Computed values

Q: What does ωB97X-D3(BJ) give for the gas-phase oxidative addition of HCl to Ru(CO)4 to form RuHCl(CO)4?
A: The transition-state entropy at 298 K and 1 bar (relative to the separated reactants, singlet path) is -145.6 J/(mol K) and the zero-point contribution to the transition-state enthalpy (relative to the separated reactants, singlet path) is 0.7 kJ/mol.

Q: What does ωB97X-D3(BJ) give for the gas-phase metathesis of Rh(CH2CHCH2)3 with SiH3N(CH3)2 yielding Rh(CH2CHCH2)2(N(CH3)2) and SiH3CH2CHCH2?
A: The entropy change at 298 K and 1 bar from the separated reactants to the singlet activated complex of step 1 of 2 is -231.4 J/(mol K) and the ZPE(TS) − ΣZPE(separated reactants) for step 1 of 2 on the singlet path is 12.6 kJ/mol.

Q: What does ωB97X-D3(BJ) give for the gas-phase ligand-exchange reaction HfF4 + SiH2Cl2 → HfHF3 + SiHCl2F?
A: The entropy change at 298 K and 1 bar from the separated reactants to the singlet activated complex of step 2 of 2 is -162.0 J/(mol K) and the ZPE(TS) − ΣZPE(separated reactants) for step 2 of 2 on the singlet path is 1.6 kJ/mol.

Task: estimate the ωB97X-D3(BJ) result for the gas-phase addition MoO2F2 + HCHO → Mo(HCOO)(OH)F2.
Answer: entropy change at 298 K and 1 bar from the separated reactants to the singlet activated complex of step 1 of 2 -166.8 J/(mol K) and ZPE(TS) − ΣZPE(separated reactants) for step 1 of 2 on the singlet path 9.5 kJ/mol

Q: What does ωB97X-D3(BJ) give for the gas-phase reaction SiCl(CH3)3 + Si(OCH3)(OSiH3)3 → Si(CH3)3(OSi(OSiH3)3) + CH3Cl (second reactant: a molecular model of a methoxy group; surface modeled: silica)?
A: The entropy change at 298 K and 1 bar from the separated reactants to the singlet activated complex of step 2 of 2 is -215.2 J/(mol K) and the ZPE(TS) − ΣZPE(separated reactants) for step 2 of 2 on the singlet path is 0.3 kJ/mol.

Task: estimate the ωB97X-D3(BJ) result for OsO4 + BH3 → OsH(O)3(BH2O) (addition, gas phase).
Answer: entropy change at 298 K and 1 bar from the separated reactants to the singlet activated complex of step 2 of 2 -125.6 J/(mol K) and ZPE(TS) − ΣZPE(separated reactants) for step 2 of 2 on the singlet path 9.4 kJ/mol

Q: What does ωB97X-D3(BJ) (ωB97X-V for some structures) give for the gas-phase ligand exchange MoOCl4 + AlH3 → MoH(O)Cl3 + AlH2Cl?
A: The entropy change at 298 K and 1 bar from the separated reactants to the singlet activated complex of step 2 of 2 is -141.0 J/(mol K) and the ZPE(TS) − ΣZPE(separated reactants) for step 2 of 2 on the singlet path is 10.6 kJ/mol.

Q: What does ωB97X-D3(BJ) give for the gas-phase ligand-exchange reaction GeCl4 + AlH3 → GeHCl3 + AlH2Cl?
A: The transition-state entropy at 298 K and 1 bar (relative to the separated reactants, singlet path) is -138.8 J/(mol K) and the zero-point contribution to the transition-state enthalpy (relative to the separated reactants, singlet path) is 8.9 kJ/mol.

Task: estimate the ωB97X-D3(BJ) result for the gas-phase oxidative addition of SiH2Cl2 to RhCl(PF3) to form RhH(SiHCl2)Cl(PF3).
Answer: transition-state entropy at 298 K and 1 bar (relative to the separated reactants, triplet path, step 2 of 2) -159.4 J/(mol K) and zero-point contribution to the transition-state enthalpy (relative to the separated reactants, triplet path, step 2 of 2) -5.7 kJ/mol

Q: What does ωB97X-D3(BJ) give for the gas-phase protolysis Ru(EtCp)(dmpd) + HI → Ru(EtCp)I + Hdmpd (Hdmpd: 2,4-dimethyl-1,3-pentadiene, dmpd: 2,4-dimethylpentadienyl)?
A: The entropy change at 298 K and 1 bar from the separated reactants to the singlet activated complex of step 2 of 2 is -154.1 J/(mol K) and the ZPE(TS) − ΣZPE(separated reactants) for step 2 of 2 on the singlet path is 15.3 kJ/mol.

Q: What does ωB97X-D3(BJ) give for the gas-phase ligand exchange IrF6 + SiH2I2 → IrF5I + SiH2FI?
A: The transition-state entropy at 298 K and 1 bar (relative to the separated reactants, quartet path, step 2 of 2) is -129.5 J/(mol K) and the zero-point contribution to the transition-state enthalpy (relative to the separated reactants, quartet path, step 2 of 2) is -0.1 kJ/mol.

Q: What does ωB97X-D3(BJ) give for the gas-phase reaction SiCl(CH3)3 + Si(NH2)4 → Si(CH3)3(NH2) + SiCl(NH2)3 (second reactant: a molecular model of an amino group; surface modeled: silicon nitride)?
A: The entropy change at 298 K and 1 bar from the separated reactants to the singlet activated complex of step 1 of 2 is -175.6 J/(mol K) and the ZPE(TS) − ΣZPE(separated reactants) for step 1 of 2 on the singlet path is 8.9 kJ/mol.

Task: estimate the ωB97X-D3(BJ) result for the gas-phase oxygen atom transfer (OAT) reaction of WO3 with CO forming WO2 and CO2.
Answer: entropy change at 298 K and 1 bar from the separated reactants to the singlet activated complex of step 1 of 2 -145.8 J/(mol K) and ZPE(TS) − ΣZPE(separated reactants) for step 1 of 2 on the singlet path 6.2 kJ/mol

Q: What does ωB97X-D3(BJ) give for the gas-phase ligand exchange MoH2Cp2 + Zn(C2H5)2 → MoH(C2H5)Cp2 + ZnH(C2H5)?
A: The transition-state entropy at 298 K and 1 bar (relative to the separated reactants, singlet path) is -198.7 J/(mol K) and the zero-point contribution to the transition-state enthalpy (relative to the separated reactants, singlet path) is 3.1 kJ/mol.

Q: What does ωB97X-D3(BJ) give for the gas-phase ligand-exchange reaction Rh(CH2CHCH2)(CO)2 + Al(CH3)3 → Rh(CH3)(CO)2 + Al(CH2CHCH2)(CH3)2?
A: The entropy change at 298 K and 1 bar from the separated reactants to the singlet activated complex of step 1 of 2 is -208.5 J/(mol K) and the ZPE(TS) − ΣZPE(separated reactants) for step 1 of 2 on the singlet path is 7.9 kJ/mol.

Q: What does ωB97X-D3(BJ) give for the gas-phase silylation Ir(CH2CHCHCH2)Cp + SiH4 → Ir(CH2CHCHCH2)(SiH3) + CpH?
A: The entropy change at 298 K and 1 bar from the separated reactants to the singlet activated complex of step 1 of 2 is -137.0 J/(mol K) and the ZPE(TS) − ΣZPE(separated reactants) for step 1 of 2 on the singlet path is 4.0 kJ/mol.